Computed values

otherwise H-covered Si(110), reaction Si2H6(g) → SiH3* + SiH3* (dissociative adsorption) at two bonded surface atoms (bare Si and bare Si), 1.25 nm² cell | transition-state theory on HSE06-D3(BJ)//r²SCAN+rVV10 (remark: r2SCAN+rVV10 missed its lab check on barriers) | log10 of the rate of crossing the barrier in s⁻¹ (from the gas at 1 Torr, per free site, 400 °C) 3.2 | log10 of the rate of crossing the barrier in s⁻¹ (from the gas at 1 Torr, per free site, 600 °C) 3.0 | log10 of the rate of crossing the barrier in s⁻¹ (from the gas at 1 Torr, per free site, 800 °C) 2.8 | log10 of the rate of crossing the barrier in s⁻¹ (from the gas at 1 Torr, per free site, 1000 °C) 2.7 | log10 of the rate constant of crossing the barrier in s⁻¹ (from the adsorbed state, 400 °C) 9.8 | log10 of the rate constant of crossing the barrier in s⁻¹ (from the adsorbed state, 600 °C) 10.4
(0001) face of alpha-quartz SiO₂ bearing 9.7 fluorine atoms per square nanometer, etch step (*O)2SiF2 + CF4(g) → (*O)SiF3 + *OCF3 (CF4 breaking the Si-O back bond), 1.44 nm² cell | transition-state theory on rev-vdW-DF2//r²SCAN+rVV10 (remark: r2SCAN+rVV10 missed its lab check on barriers) | log10 of the rate of crossing the barrier in s⁻¹ (from the gas at 1 Torr, per free site, 25 °C) -60.7 | log10 of the rate of crossing the barrier in s⁻¹ (from the gas at 1 Torr, per free site, 250 °C) -34.2 | log10 of the rate of crossing the barrier in s⁻¹ (from the gas at 1 Torr, per free site, 600 °C) -19.9 | log10 of the rate constant of crossing the barrier in s⁻¹ (from the adsorbed state, 25 °C) -52.6
β-phase Si₃N₄(0001) with surface group densities of 6.0 nm⁻² (NH₂) and 6.0 nm⁻² (NH), reaction N-Hf(NH2)(NMe2)2* + NH3 → N-Hf(NH2)2(NMe2)* + HNMe2 (co-reactant's ligand exchange; following N-H* + Hf(NMe2)4 → N-Hf(NMe2)3* + HNMe2 and then N-Hf(NMe2)3* + NH3 → N-Hf(NH2)(NMe2)2* + HNMe2; the grafted Hf is bonded to one NH and one NH2 of the surface), 1.50 nm² cell | transition-state theory on r²SCAN+rVV10 (remark: this method missed its lab check on barriers; the products lie above the transition state) | log10 of the rate of crossing the barrier in s⁻¹ (from the gas at 1 Torr, per free site, 100 °C) 0.0 | log10 of the rate of crossing the barrier in s⁻¹ (from the gas at 1 Torr, per free site, 200 °C) 0.5 | log10 of the rate of crossing the barrier in s⁻¹ (from the gas at 1 Torr, per free site, 300 °C) 0.8 | log10 of the rate of crossing the barrier in s⁻¹ (from the gas at 1 Torr, per free site, 400 °C) 1.0 | log10 of the rate constant of crossing the barrier in s⁻¹ (from the adsorbed state, 100 °C) 4.1 | log10 of the rate constant of crossing the barrier in s⁻¹ (from the adsorbed state, 200 °C) 6.0
Si0.5Ge0.5(100)-(2×1), with one H on each dimer atom, etch step (*Ge)(*GeH)(*Si)SiH + H2O(g) → (*Ge)(*GeH)(*Si)Si(OH) + H2(g) (H2O replacing H), at a site where one Si atom starts bonded to H at 1.49, Si at 2.36, Ge at 2.40, Ge at 2.45 Å, 1.22 nm² cell | transition-state theory on ωB97M-V//r²SCAN+rVV10 with a CCSD(T) cluster correction (remark: r2SCAN+rVV10 missed its lab check on barriers; one random arrangement of the alloy) | log10 of the rate of crossing the barrier in s⁻¹ (from the gas at 1 Torr, per free site, 25 °C) -23.7 | log10 of the rate of crossing the barrier in s⁻¹ (from the gas at 1 Torr, per free site, 250 °C) -12.4 | log10 of the rate of crossing the barrier in s⁻¹ (from the gas at 1 Torr, per free site, 600 °C) -6.2 | log10 of the rate constant of crossing the barrier in s⁻¹ (from the adsorbed state, 25 °C) -17.9 | log10 of the rate constant of crossing the barrier in s⁻¹ (from the adsorbed state, 250 °C) -5.2
otherwise hydrogen-terminated Ge(110) surface, reaction SiH3Cl(g) → SiH3* + Cl* (dissociative adsorption) at two bonded surface atoms (bare Ge and bare Ge), 1.36 nm² cell | transition-state theory on HSE06-D3(BJ)//r²SCAN+rVV10 with a ωB97M-V cluster correction (remark: r2SCAN+rVV10 missed its lab check on barriers) | log10 of the rate of crossing the barrier in s⁻¹ (from the gas at 1 Torr, per free site, 300 °C) 0.1 | log10 of the rate of crossing the barrier in s⁻¹ (from the gas at 1 Torr, per free site, 400 °C) 0.3 | log10 of the rate of crossing the barrier in s⁻¹ (from the gas at 1 Torr, per free site, 500 °C) 0.6 | log10 of the rate constant of crossing the barrier in s⁻¹ (from the adsorbed state, 300 °C) 6.4 | log10 of the rate constant of crossing the barrier in s⁻¹ (from the adsorbed state, 400 °C) 7.2 | log10 of the rate constant of crossing the barrier in s⁻¹ (from the adsorbed state, 500 °C) 7.7